First-principles data

formula & symmetry & method & result \\
\hline
LaPd4ZnAl2 & R-3m & r2SCAN meta-GGA & mean Bader basin volume (La) 22.8 Å³; mean Bader basin volume (Pd) 22.6 Å³; mean Bader basin volume (Zn) 10.8 Å³; mean Bader basin volume (Al) 8.3 Å³ \\
Y6CO3N2 & C2/m & r2SCAN meta-GGA & mean Bader basin volume (Y) 13.6 Å³; mean Bader basin volume (C) 18.2 Å³; mean Bader basin volume (O) 14.4 Å³; mean Bader basin volume (N) 15.8 Å³ \\
Mn₂NiGaC & P4/mmm & r2SCAN meta-GGA & mean Bader basin volume (Mn) 10.7 Å³; mean Bader basin volume (Ni) 11.5 Å³; mean Bader basin volume (Ga) 16.1 Å³; mean Bader basin volume (C) 9.2 Å³ \\
Mn₂PdCl₈ & C2/m & r2SCAN+U+rVV10 & mean Bader basin volume (Mn) 10.8 Å³; mean Bader basin volume (Pd) 18.7 Å³; mean Bader basin volume (Cl) 29.1 Å³ \\